First-principles data

Compound  Method  Remark  E_d on the upper terrace (hop mechanism) [eV]  E_d for hopping along the lower side of the step edge [eV]  Step-descent barrier by hopping, from the upper step edge [eV]  Ehrlich–Schwöbel barrier via hopping (saddle-point energy at the step minus that on the terrace) [eV]  Activation energy for step descent via the exchange mechanism, starting at the upper edge [eV]  E_ES (exchange), descent saddle relative to terrace saddle [eV]
a single Ir adatom at an A step (with a square microfacet), with Ta in every second site of its edge, of Ir(111)  RPBE  the same calculation in r2SCAN+rVV10 missed its lab check on barriers; the added element's arrangement is assumed  0.473  1.300  0.476  -0.915  0.632  -0.759
isolated Cu adatom at an Sn-alloyed B-type step edge on Cu(111) (Sn in alternate edge sites)  r2SCAN+rVV10  this method missed its lab check on barriers; the adatom is metastable, as it's lower once it enters or rearranges the surface; the added element's arrangement is assumed  0.077  0.360  0.648  0.658  0.067  0.077
one adsorbed molybdenum atom at a step with a triangular microfacet (B type) on the (111) surface of rhodium  RPBE  the same calculation in r2SCAN+rVV10 missed its lab check on barriers; the adatom is metastable, as it's lower once it enters or rearranges the surface  0.403  0.450  0.616  0.675  0.068  0.128